Simulation summary

Within DFT (LDA), the (11-20) surface of trigonal Al3 As1 N1 P1 [P3m1] (thickness t = 3.7 Å) (remark: doubtful: it includes the strain energy of another functional's geometry) is found to have a surface energy of 0.44 J/m².
Within PET-OMAD-S (machine-learned potential), Ga_Si in rhombohedral Si [R-3m] (biaxial ε∥ = -2.4% on (111), doping level 1/32) is found to have a substitution energy of 0.37 eV.